[PET-OMat-S (machine-learned potential)] SnGe₆Pb [P3m1, No. 156]: Voigt–Reuss–Hill shear modulus = 16.21 GPa, Hill Young's modulus EH = 43.48 GPa, elastic stiffness coefficient c11 = 71.89 GPa, elastic stiffness coefficient c12 = 24.21 GPa, elastic stiffness coefficient c13 = 36.39 GPa, elastic stiffness coefficient c33 = 73.66 GPa
[r²SCAN] LiTiCo₆C₂ [P4/mmm, No. 123] (remark: doubtful): mean atomic volume = 10.6 Å^3/atom
[PBE+D3(BJ)] AlB₅N₆ [Amm2, No. 38], under an applied pressure of 1.5 GPa: mean atomic volume = 9.4 Å^3/atom
[PBEsol] AgCu₂Al₃O₆ [C2/m, No. 12], biaxial ε∥ = -0.5%, (001) plane: maximum distance from Al to its first-shell neighbors = 1.952 Å, strain perpendicular to the (001) plane = 0.558 %